Computed values

SnPd5 in C2/m, no. 12
functional: PET-MAD-S 1.6 (machine-learned potential)
energy of formation: -0.36 eV/atom

TiSc2CaO6 in R3, no. 146
functional: r²SCAN+D3(BJ)-ATM
remark: doubtful: it includes the strain energy of another functional's geometry
energy of formation: -3.62 eV/atom

IrCuAl2 in Cmme
functional: WC
remark: doubtful: it includes the strain energy of another functional's geometry
energy of formation: -0.67 eV/atom

Zn2AgBa in R-3m, no. 166
functional: GGA-PBEsol
energy of formation: -0.18 eV/atom

InAlY2O6 in P2_1/c, no. 14
functional: MACE-MPA-0+D3(BJ) (machine-learned potential)
energy of formation: -3.14 eV/atom

InAl5N4As2 in R3
functional: GGA-PBEsol
energy of formation: -0.68 eV/atom

ordered Pb2Si0.5Ge2.5 in Cm, no. 8
functional: r²SCAN
energy of formation: 0.21 eV/atom

Nb2TiSb in P4_2/mmc, no. 131
functional: BEEF-vdW
energy of formation: -0.28 eV/atom

ZnSiBi2 in I-42d, no. 122
functional: r²SCAN
energy of formation: 0.20 eV/atom

MoTa in Fd-3m, no. 227
functional: GGA-PBEsol
energy of formation: -0.09 eV/atom

BiAlCdS in R3m, no. 160
functional: r²SCAN+rVV10
remark: doubtful: it includes the strain energy of another functional's geometry
energy of formation: -0.41 eV/atom

AlGa3N2As2 in Cmm2, no. 35
functional: GGA-PBEsol
energy of formation: -0.25 eV/atom